Co2 Ga1 V1 (P4/mmm) | DFT-r2SCAN | site-averaged Co spin moment (incl. induced contributions) 1.08 μB
NiTa2O6 (P42/mnm) | r²SCAN+U | site-averaged Ni spin moment (incl. induced contributions) 2 μB
Eu1 Pd2 (Fd-3m) | r²SCAN+U | site-averaged Eu spin moment (incl. induced contributions) 7.08 μB
F6 Si1 V1 (R-3) | r²SCAN+U | site-averaged V spin moment (incl. induced contributions) 3 μB
Rb2CuCl4·2H2O (P42/mnm) | r²SCAN+U | site-averaged Cu spin moment (incl. induced contributions) 1 μB
AgMnF4·4H2O (P21/m) | r²SCAN+U+rVV10 | site-averaged Mn spin moment (incl. induced contributions) 4 μB
Ga1 Mn1 Pt1 Ti1 (F-43m) | DFT-r2SCAN | site-averaged Mn spin moment (incl. induced contributions) 3.29 μB
Br6 K1 Mn1 V1 (C2/c) | r²SCAN+U+rVV10 | site-averaged Mn spin moment (incl. induced contributions) 5 μB | site-averaged V spin moment (incl. induced contributions) 2 μB
Co1 Er1 Sn1 (Pnma) | DFT-r2SCAN | site-averaged Co spin moment (incl. induced contributions) 1.29 μB
Nb1 Pd2 V1 (P4/mmm) | DFT-r2SCAN | site-averaged V spin moment (incl. induced contributions) 1.79 μB
Ag1 Al1 Cs1 F6 (Pnma) | DFT-r2SCAN | site-averaged Ag spin moment (incl. induced contributions) 1 μB
As2 Cu1 Fe2 H2 O10 (P-1) | r²SCAN+U | site-averaged Cu spin moment (incl. induced contributions) 1 μB | site-averaged Fe spin moment (incl. induced contributions) 5 μB